Computed values

Task: estimate the r2SCAN+rVV10 result for the (001) surface plane of Cd1 Cu2 S2 Sn1 Te2 [#42] (half a plane of Cu termination above 2 S and, on the other side, half a plane of Cu termination above 2 Te).
Answer: mean E_surf 0.43 J/m2 and azimuthally averaged mean surface stress (tensile > 0) -0.2 N/m

Task: estimate the HSE06 result for the (100) surface of Ba2Nb2O7 [Cmc21] (ending in Ba2Nb2O7 over Ba2Nb2O7, from the bulk band edges).
Answer: ionization potential (IP) 6.19 eV

Task: estimate the r2SCAN result for the (001) surface plane of Cu2 S3 Sr2 [#12] (S termination above Cu).
Answer: surface energy 0.43 J/m2

Task: estimate the HSE06 result for a chlorine atom occupying an oxygen lattice site (ClO) in Au2 Ca1 O4 [#88].
Answer: ε(0/+1) − Ev 2.52 eV, Ec − ε(0/+1) 0.83 eV, ε(−1/0) − Ev 2.96 eV and Ec − ε(−1/0) 0.39 eV

Q: What does HSE06 give for a random alloy of InDyO3 [Ia-3] (remark: 4f levels left out)?
A: The computed Eg is 3.83 eV.

Q: What does r2SCAN+rVV10 give for the random-alloy phase of Sb1.5Y0.5S3 [#62]?
A: The mean atomic volume is 23.7 Å^3/atom.

Task: estimate the HSE06 result for an aluminum atom occupying a hafnium lattice site next to an yttrium atom occupying a hafnium lattice site (AlHf–YHf) in hafnium zirconate [#7] (long-range-ordered alloy) (remark: the host may rearrange around Al_Hf–Y_Hf(0)).
Answer: pairing energy for (Al(Hf)-Y(Hf))^{0} from Al(Hf)^{0} + Y(Hf)^{0} (positive means attraction) 1.34 eV

Q: What does r2SCAN+rVV10 give for the (001) surface plane of Br10 O4 Pb9 [#85] (Br (out of 5 Br) termination above half a plane of Br, 4 Br (out of 5 Br) and 4 Pb, from the bulk band edges)?
A: The conduction band minimum below the vacuum level is 3.83 eV.

Q: What does HSE06 give for zinc on the magnesium site (ZnMg) in Hg1 Mg1 S4 Zn2 [#121] (remark: further charges may be stable)?
A: The ε(0/+2) − Ev is 0.14 eV and the Ec − ε(0/+2) is 2.54 eV.

Q: What does r2SCAN give for a neutral missing aluminum atom (VAl) in iron monoaluminide [#123] (μ_Al at the Al-rich limit)?
A: The formation energy is 2.55 eV.

Q: What does r2SCAN+rVV10 give for Ba2 Cu1 Sr1 [#63]?
A: The layer exfoliation energy is 46.3 meV/Å^2, the exfoliation energy E_exf is 286 meV per atom, the monolayer density of states at the Fermi level is 1.10 per eV per atom, the single-layer work function Φ is 2.59 eV and the layer thickness between outermost atomic planes is 4.16 angstrom.

Q: What does DD-RSH-CAM give for a phosphorus atom occupying a gallium lattice site (PGa) in zinc blende gallium monoarsenide?
A: The zero-phonon line for electron capture in charge state +2 is 0.83 eV, the Franck–Condon shift for electron capture at charge +2 is 0.23 eV, the average vibrational quantum for electron capture by a centre of charge +2 is 24 meV, the lower-bound Huang-Rhys factor for capture of an electron by the defect with charge +2 is 9.9, the classical CC-diagram barrier to nonradiative electron trapping by a defect of charge +2 is 0.38 eV and the peak emission energy Eem for electron capture at charge +2 (if radiative) is 0.60 eV.

Q: What does r2SCAN+rVV10 give for a neutral missing cadmium atom (VCd) in Cd1 Se2 Zn1 [#122] (μ_Cd at the Cd-rich limit)?
A: The formation energy is 3.66 eV.

Q: What does r2SCAN give for the (001) surface of Ba2MgGa3Al4 [P-4m2] (ending in Al over MgGa)?
A: The electron work function is 4.11 eV.

Task: estimate the r2SCAN result for the (100) surface of Ca4Al2Si2O11 [C2] (ending in Ca over half a plane of O and O, from the bulk band edges).
Answer: ionization potential (IP) 5.84 eV

Q: What does HSE06 give for B(i) diffusion in wurtzite beryllium monoxide (1- charge state) (remark: this method missed its lab check)?
A: The energy barrier for diffusion within the (0 0 1) plane is 0.78 eV.